Calculated properties

MgBe2Te3(010) surface in No. 9, 18.9 Å thin film
functional: DFT-HSE06
electron affinity: 3.03 eV

ZrSn2S4Se2 in No. 12, atomically thin sheet, 1-layer
functional: DFT (LDA)
electron affinity: 5.87 eV

CdI2-type hafnium(IV) selenide, atomically thin sheet, N = 4 layers
functional: PBE0@PBE
electron affinity: 4.38 eV

melilite-type Be2Pr2GeO7(100) surface, 3.8 Å thin film
functional: DFT-PBEsol
remark: not the ground state
electron affinity: 3.06 eV